Calculated properties

Compound, Case, Method, Remark, ⁹¹Zr dipolar hyperfine term T (A∥ = a_iso + 2T) [MHz]
m-ZrO₂, "O monovacancy, charge -1, spin 1/2, on the O site with 4 Zr at a mean 2.21 Å, about C1 symmetry, nucleus: Zr with 7 O at 2.05 to 2.29 Å, 5.81 Å from the atom with the most spin", DD-PBE0 on HSE06 geometries, "hardly checked against measurements for such a metal; the orbital term is left out, and may be large; the isotropic part lacks core polarization", 0.60